Calculated properties

r2SCAN gives Zn₄Mg (space group No. 63) an energy of formation of -0.02 eV per atom.
r2SCAN predicts that Mn₂TiHf (space group No. 123) has an energy of formation of -0.07 eV per atom.
r2SCAN predicts that Zr₂Hf₃Ge₃ (space group No. 193) has an energy of formation of -0.78 eV per atom.
r2SCAN predicts that Y₄AsP₂ (space group No. 63) has an energy of formation of -1.56 eV per atom.
r2SCAN gives cerium carbodiimide (space group No. 12) an energy of formation of -0.85 eV per atom.
r2SCAN gives Cd₃OsSc₄ (space group No. 123) an energy of formation of -0.40 eV per atom.
r2SCAN predicts that FrBrF₄ (space group No. 71) has an energy of formation of -1.73 eV per atom.
r2SCAN predicts that Pt₃Co (space group No. 194) has an energy of formation of -0.05 eV per atom.